First-principles data

compound  space group  method  result
AcB6  Pm-3m  Meep, on r2SCAN  wire-grid extinction ratio at 365 nm 12.3 dB; wire-grid transmittance at 365 nm 77 %
Mg2GaPN4  Pmn2_1  Boltzmann equation in r2SCAN  share of the lattice thermal conductivity that is tunnelling between modes at 300 K by the Boltzmann equation in r2SCAN 0.49 %; ratio of the best direction's lattice thermal conductivity to the worst's at 300 K by the Boltzmann equation in r2SCAN 1.53; lattice thermal conductivity in its worst direction at 300 K by the Boltzmann equation in r2SCAN 33.08 W/(m K); mean width of the phonons, as a share of their frequency, at 300 K by the Boltzmann equation in r2SCAN 0.56 %; mean lattice thermal conductivity at 300 K by the Boltzmann equation in r2SCAN 43.44 W/(m K); mean lattice thermal conductivity in r2SCAN at 300 K in grains of 20 nm 7.4 W/(m K)